First-principles data

formula, space group, system, theory, remark, result
hafnon (hafnium silicate), -, "F(O)–V(O) complex, charge 0, spin 1/2, about Cs symmetry, nucleus: Hf with 6 O at 2.09 to 2.26 Å and 1 F at 2.27 Å, 3.05 Å from the atom with the most spin", DD-PBE0 on HSE06 geometries, "hardly checked against measurements for such a metal; this charge is never the stable one; the orbital term is left out, and may be large; the isotropic part lacks core polarization", isotropic hyperfine coupling constant of ¹⁷⁷Hf 130 MHz; axial part (A∥ − A_iso)/2 of the ¹⁷⁷Hf hyperfine tensor 8.88 MHz
monoclinic zirconia, "P2₁/c, #14", "Nb(Zr)–Fᵢ complex, charge +1, spin 1/2, about C1 symmetry, nucleus: Nb with 7 O at 1.91 to 2.33 Å, part of the defect, 3.91 Å from the atom with the most spin", DD-PBE0 on HSE06 geometries, "transition-metal guests' couplings missed their lab check; a lower, rearranged state exists", ⁹³Nb isotropic hyperfine coupling constant 0.90 MHz; axial part (A∥ − A_iso)/2 of the niobium-93 hyperfine tensor 0.33 MHz
β-Si3N4(0001) with 6.0 NH2 and 6.0 NH per nm², -, "band of the antisymmetric C-H stretch of CH3 bonded to N (one mode per cell) at the reacting site after the step N-Hf(NH2)(NEtMe)2* + NH3 → N-Hf(NH2)2(NEtMe)* + HNEtMe (earlier: Hf(NEtMe)4 binds at N-H and loses NEtMe as HNEtMe, then NH3 replaces the grafted group's NEtMe with NH2, releasing HNEtMe), 1.5 nm² cell", r²SCAN+rVV10, the product may have lower forms, avg. bond length (stretching bonds) 1.093 Å; bond-projected interatomic force constant in Cartesian coordinates 29.5 eV/Å²
Si(111) with a single bromine atom chemisorbed on each first-layer silicon atom, -, "etch step (*Si)3SiBr + MeOH(g) → (*Si)3Si(OCH3) + HBr(g) (MeOH replacing Br), cell area 1.15 nm²", transition-state theory on HSE06-D3(BJ)//r²SCAN+rVV10, r2SCAN+rVV10 missed its lab check on barriers, log10(r/s⁻¹) for barrier crossing per vacant site from the gas at 1 Torr and 25 °C -41.0; log10(r/s⁻¹) for barrier crossing per vacant site from the gas at 1 Torr and 250 °C -23.5; log10(r/s⁻¹) for barrier crossing per vacant site from the gas at 1 Torr and 600 °C -14.1; base-10 logarithm of the first-order rate constant in s⁻¹ for reaction of the adsorbed reactant at 25 °C -34.6; base-10 logarithm of the first-order rate constant in s⁻¹ for reaction of the adsorbed reactant at 250 °C -15.9
"MgZnO₂:Ga (space group Pmc2₁) with Ga substituting 6.25% of Mg, [Ga_Mg] = 1.3×10²¹ cm⁻³", -, "ordered alloy, periodic dopants in charge state q = 0, undoped lattice parameters from r2SCAN, w/o SOC", LAK on r²SCAN geometries, the same calculation in HSE06 missed its lab check, "calculated shift in band-gap energy when the undoped host is given as many electrons, balanced by a uniform positive background charge -0.011 eV; absorption-edge blueshift for the pristine host with as many added electrons and a uniform compensating background 1.085 eV; m*_opt (undoped host + jellium, same electron concentration) 0.504 mₑ; bare free-carrier plasmon energy of the impurity-free host with the same number of added electrons in jellium 1.90 eV"
amorphous indium gallium zinc oxide with an atomic ratio of In:Ga:Zn = 4:1:1, -, "O atom (neighbours Zn at 1.91 Å (which has 4 O), In at 2.07 Å (5 O), In at 2.15 Å (4 O); 3.46 Å from the defect) at an O vacancy (charge 0; the missing O was bonded to 3 In and 1 Zn; nearest metals In at 1.9 Å, In at 2.2 Å, Zn at 2.5 Å, In at 2.6 Å and Ga at 3.2 Å)", r²SCAN with half a core hole, such values missed their lab check; a learned potential made the glass, "O K-edge XANES onset shift (same atom, with defect minus without) -0.94 eV; O K-edge absorption centroid shift relative to the same atom without the defect 0.14 eV"
CH₂OH* fragmentation step giving CH₂* + OH* on an Ir(100) slab, -, -, rev-vdW-DF2, this method missed its lab check, barrier height from the adsorbed reactant to the transition state 0.64 eV
reaction Mo(N(CH3)2)2* → Mo(CH3NCH2)(N(CH3)2)* + H* on Mo/Si-terminated tetragonal MoSi2(110), -, -, rev-vdW-DF2, "the barrier may be too low, as DFT didn't follow the whole path", length of the breaking C-H bond in the transition state 1.63 Å; magnitude of the TS imaginary frequency with the slab atoms held fixed 821 cm^-1; net Bader charge of the adsorbate at the transition state -0.44 e; zero-point vibrational energy correction to the forward reaction barrier -0.12 eV
alpha-Al2O3, R-3c, "Y on Al's site next to a vacancy of O, net spin 1 μB at charge +3 and 0 μB at charge +2", r²SCAN, one charge would lose its carrier to a band; such values missed their lab check, "ħΩ (charge +3, +3/+2 configuration coordinate) 49 meV; relaxation energy in charge state +2, from the equilibrium geometry of charge state +3 1.29 eV; Huang–Rhys S of the final charge state +2 after a vertical transition at the geometry of charge state +3 18; ħΩ (charge +2, +3/+2 configuration coordinate) 63 meV; full width at half maximum of the emission band at 0 K for electron capture at charge +3 0.78 eV"
a-InGaO (In:Ga = 3:1), -, "O atom (bonded to 2 In and 1 Ga; 3.25 Å from the defect) at interstitial H (charge -1; as a hydroxyl; nearest metals Ga at 2.3 Å, In at 2.4 Å, Ga at 2.6 Å, In at 2.6 Å and In at 3.4 Å)", HSE06 on r²SCAN geometries, "such values missed their lab check; a learned potential made the glass; it may ionize in a larger cell; metals trap two of the electrons, and in HSE06 such forms are almost never as stable as charge +1", ¹⁷O quadrupole coupling constant (C_Q) 5.51 MHz
HfO₂ in the orthorhombic Pbcn structure with 6.25% Y on the cation sublattice and 1.56% charge-compensating vacancies on the O sublattice, -, "+3% biaxial strain relative to the polar phase's (111) plane, lowest-energy orientation for this phase, one Hf₃₀Y₂O₆₃ SQS cell", HSE06 on r²SCAN+rVV10 geometries, not checked against measurements, "HOMO energy relative to the polar Pca2_1 film, anion-aligned -0.24 eV; ΔEC relative to the polar Pca21 film (aligned at the anions) -0.20 eV"
CH₃CH₂OH* → CH₃CH₂O* + H* on Ru(0001) at a precoverage of 1.3 COD per nm², -, "1.59 nm² cell, cod: 1,5-cyclooctadiene", harmonic transition-state theory on rev-vdW-DF2, this method missed its lab check on clean surfaces' barriers; any barrier to entering the layer is left out, "log10 of the probability of reaction per impinging gas molecule at 300 °C, provided the layer does not block it -1.3"
"hydrogen interstitial defect in a-In-Zn-O, In/Zn = 5/1", -, "174-atom supercell, sample 7, EF at the CBM, referenced to ½H₂", HSE06, a learned potential made the glass; not checked against measurements, "minimum E_form over sites (q = -1, hydroxyl next to 2 trapped electrons) 0.58 eV"
ZB indium phosphide, -, "Tc(In), total magnetic moment 1 μB for q = +1 and 0 μB for q = 0", HISS, "such barriers missed their lab check, and real ones can be far lower", "classical electron-capture energy barrier from the crossing of the configuration-coordinate curves, initial charge +1 2.40 eV; ΔEb for hole capture, q = 0 (classical, from potential energy curves along the configuration coordinate) 0.33 eV; Marcus-theory energy barrier to hole capture, initial charge 0 0.29 eV"
cubic (B1) GaN with 18.8% Mg on the cation sublattice and 6.25% compensating vacancies on the N sublattice, -, "fully relaxed, single Ga₃₉Mg₉N₄₅ SQS", r²SCAN, the same calculation in HSE06 missed its lab check, calculated Eg (counting any defect levels) 1.47 eV
elementary step CH₃CH₂CHC* → CH₃CHCHC* + H* at the Co/Si-terminated (110) surface of CoSi₂, -, -, harmonic transition-state theory on rev-vdW-DF2, this method missed its lab check on barriers, "log10(k1/s⁻¹), forward step, T = 200 °C 3.9; log10(k1/s⁻¹), forward step, T = 300 °C 5.3; log10(k1/s⁻¹), forward step, T = 400 °C 6.3; log10 of the backward rate constant in site⁻¹ s⁻¹ at 300 °C and unit coverages 6.9"